Simulation summary

DFT-HSE06 gives a substitutional Lu impurity at the Nb site (Lu(Nb)) in L10 NbIr (25% Lu) a N(E) within ~0.4 eV of EF of 0.680 states/eV per atom.

DFT-HSE06 gives Ni7Zn3 (C2/m) a N(E) within ~0.4 eV of EF of 0.301 states/eV per atom, a degree of spin polarisation around EF of -27.64 % and a largest single-site spin moment (m_max) of 0.869 Bohr magnetons.

DFT-r2SCAN gives a neutral vacant W site (Va(W)) in Nb1 O4 W1 (I4₁md) (36-atom cell) a N(E) within ~0.4 eV of EF of 0.271 states/eV per atom.

HSEsol gives Ca1 Cu12 (C2/m) a N(E) within ~0.4 eV of EF of 0.237 states/eV per atom.

DFT-r2SCAN predicts that Fe11Ni2Co2Pt (P4/mmm) (middle pair) has a N(E) within ~0.4 eV of EF of 0.692 states/eV per atom, a degree of spin polarisation around EF of -60.29 %, a net μ_spin per cell of 37.82 Bohr magnetons, a largest single-site spin moment (m_max) of 3.094 Bohr magnetons and a binding energy Eb of the defect pair (negative for attraction) of 0.180 eV.

DFT (LDA) predicts that Ca6Mg2O (Fm-3m) has a N(E) within ~0.4 eV of EF of 0.840 states/eV per atom.

DFT-PBEsol gives a neutral Pt vacancy in Fe4PtPd3 (Cmmm) (32-atom cell) a N(E) within ~0.4 eV of EF of 0.796 states/eV per atom, a degree of spin polarisation around EF of -55.15 %, a net μ_spin per cell of 51.68 Bohr magnetons and a largest single-site spin moment (m_max) of 2.970 Bohr magnetons.

DFT-PBEsol gives Cu1 Pd2 Y3 (P3̄m1) a N(E) within ~0.4 eV of EF of 0.682 states/eV per atom.

DFT-PBEsol gives a neutral Ti-on-Ru antisite (Ti(Ru)) (next to 3 Ta and 5 Ti) in Cu2 Ru3 Ta1 Ti4 (Cm) (30-atom cell) a N(E) within ~0.4 eV of EF of 0.791 states/eV per atom.

GFN1-xTB (tight binding) predicts that a substitutional Se impurity at the S site (Se(S)) (site 1 of 4) in Mo2 S8 W1 Zr1 (P6̄m2) (1 in 24) (remark: doubtful: the cells may differ in a second way, such as a distortion that only some of them made, so their differences needn't come from the stated change) has a N(E) within ~0.4 eV of EF of 0.146 states/eV per atom.

BEEF-vdW gives Al7 Cu2 Hf3 (C2/m) a N(E) within ~0.4 eV of EF of 0.359 states/eV per atom.

DFT-r2SCAN gives a neutral vacant Pt site (Va(Pt)) in Al1 Cu1 Pt2 (I4/mmm) (32-atom cell) a N(E) within ~0.4 eV of EF of 0.248 states/eV per atom.

DFT-HSE06 gives a neutral vacant Ta site (Va(Ta)) (next to 8 Mo and 6 Ta) in Mo5 Ta3 (I4mm) (32-atom cell) a N(E) within ~0.4 eV of EF of 0.501 states/eV per atom.

r2SCAN+SOC predicts that a substitutional Pd impurity at the Cu site (Pd(Cu)) (site 1 of 2) in Cu6 Ga1 Zn1 (P6̄m2) (1 in 18) has a N(E) within ~0.4 eV of EF of 0.274 states/eV per atom.

DFT-r2SCAN predicts that Nb6 O1 (C2/m) has a N(E) within ~0.4 eV of EF of 0.655 states/eV per atom.

DFT (LDA) predicts that Cu3 Ta1 (P4/mmm) has a N(E) within ~0.4 eV of EF of 0.605 states/eV per atom.

BEEF-vdW gives a neutral vacant Rh site (Va(Rh)) (site 5 of 5) in Rh5 W1 (Amm2) (36-atom cell) a N(E) within ~0.4 eV of EF of 1.103 states/eV per atom.

DFT-PBEsol predicts that Ca2 Cu1 Pt3 (R3̄m) has a N(E) within ~0.4 eV of EF of 0.507 states/eV per atom.

DFT-HSE06 gives a substitutional Re impurity at the Mn site (Re(Mn)) in Ge6 Ir7 Mn4 (Im3̄m) (1 in 8) (remark: not the ground state) a N(E) within ~0.4 eV of EF of 0.273 states/eV per atom, a degree of spin polarisation around EF of 15.19 %, a net μ_spin per cell of 36.5 Bohr magnetons and a largest single-site spin moment (m_max) of 4.511 Bohr magnetons.

DFT-PBEsol gives a substitutional Cu impurity at the Au site (Cu(Au)) in Au2 Ba1 Ca2 (I4/mmm) (1 in 10) a N(E) within ~0.4 eV of EF of 0.757 states/eV per atom.

HISS+SOC gives Ag1 Cu2 O4 (C2/c) a N(E) within ~0.4 eV of EF of 0.247 states/eV per atom.

DFT-HSE06 gives a substitutional Ba impurity at the La site (Ba(La)) in La3 Se4 (I4̄3d) (1 in 12) a N(E) within ~0.4 eV of EF of 0.506 states/eV per atom.

DFT-HSE06 gives a neutral Pt-on-Ta antisite (Pt(Ta)) (8-fold site) in Pt1 Ta8 (I4/mmm) (27-atom cell) a N(E) within ~0.4 eV of EF of 0.657 states/eV per atom.

DFT-r2SCAN gives a substitutional Li impurity at the Zn site (Li(Zn)) in Ga1 Mg1 Zn1 (P6̄m2) (1 in 12) a N(E) within ~0.4 eV of EF of 0.269 states/eV per atom.